We ran DFT-PBEsol on InNbO4 [Pnc2] and found that its ΔHf is -2.3 eV per atom.
When MnAu2Ga [No. 225] (+2.4% axial strain in the [110] direction) is calculated with HISS, the mean density of states in a window of roughly ±0.2 eV centred on EF is 0.251 states/eV per atom, the spin polarisation of the electronic states near the Fermi level is -13.74 % and the largest local magnetic moment (spin contribution) is 4.569 μ_B.